Computed values

| Compound | Space group | System | Method | Remark | Result |
|---|---|---|---|---|---|
| SiO2(101)-supported Ta_4 (α-cristobalite phase, 2.4 –OSiMe3 and 2.4 –OH per nm² of surface) | - | most stable structure located, not reacted with the substrate | r2SCAN+rVV10 | this method missed its lab check; may include a change of the surface itself; an atom lies within the surface; rests on an intact structure that is metastable against reacting with the surface | E/atom above the bulk metal 3.84 eV; mean adsorption energy per atom relative to free atoms (positive = exothermic) 4.47 eV; E_2 + E_2 − EN (adsorbed clusters, N the total number of atoms) 5.28 eV |
| a bilayer of H-WSTe (S-W-Te from the bottom) in AbA CaC stacking | - | sites lettered from the bottom, anions in capitals | rev-vdW-DF2 | not checked against measurements; rough, as the gap is nearly or fully closed; sensitive to the choice of valence shells | total energy relative to the AbA BcB configuration 17.85 meV per unit cell; interlayer gap Δz between the interfacial atomic planes 3.300 Å |
| F_S in a puckered SnS single layer without substrate | - | - | HSE | such values missed their lab check | (+1/-1) thermodynamic transition level above the valence band edge 1.58 eV; (+1/-1) thermodynamic transition level below the conduction band edge 0.65 eV; ε(+1/-1) vs. vacuum -3.63 eV |
| Al (aluminum) | No. 225 | tungsten atoms randomly occupying aluminum lattice sites, N_defects/N_sites = 2.9/100 | GGA-PBEsol | - | typical nearest-neighbour W–W separation 4.33 Å; typical dNN(W→Al) 2.74 Å; typical nearest-neighbour Al–Al separation 2.80 Å |